We ran G₀W₀@r²SCAN on βII-CoLi2SiO4 (start: r²SCAN) and found that its G0W0 quasiparticle band gap (r2SCAN starting point) is 5.08 eV, its minimum spin-conserving direct band gap (r2SCAN+G0W0) is 5.08 eV, its spin splitting of the conduction band edge (r2SCAN+G0W0) is 0.00 eV and its exchange splitting of the valence band maximum from G₀W₀ on top of r²SCAN is 0.00 eV. When Li2FeO4 in Fd-3m (start: r²SCAN) is calculated with G₀W₀@r²SCAN, the G0W0 quasiparticle band gap (r2SCAN starting point) is 2.39 eV, the minimum spin-conserving direct band gap (r2SCAN+G0W0) is 2.39 eV, the spin splitting of the conduction band edge (r2SCAN+G0W0) is 0.00 eV and the exchange splitting of the valence band maximum from G₀W₀ on top of r²SCAN is 0.00 eV.